{"formula": "oxygen interstitial close to the amorphous HfO₂/amorphous SiO₂ interface", "case": "1.3 Å into amorphous HfO₂ from interface 1, bonded to 3 Hf at charge +1 and to 1 Hf + 1 Si at charge -2", "xc": "TASK", "remark": "one site in one model; a metastable level in HSE06; includes a wider rearrangement of the stack; the defect moves or rebonds away from this site; not converged with the cell's size; its depth differs with its charge; the same calculation in HSE06 missed its lab check", "ε(0/-1) − E_VBM, a-HfO₂ [eV]": 1.15}
{"formula": "interstitial O near the interface of amorphous HfO2 on amorphous Al2O3", "case": "4.4 Å into the amorphous HfO2 from interface 2, bonded to 1 Hf + 2 O at charge +2, bonded to 3 Hf at charge -2", "xc": "TASK", "remark": "one site in one model; one charge is only metastable; the same calculation in HSE06 missed its lab check", "ε(+2/+1) − E_VBM, a-HfO₂ [eV]": -1.02}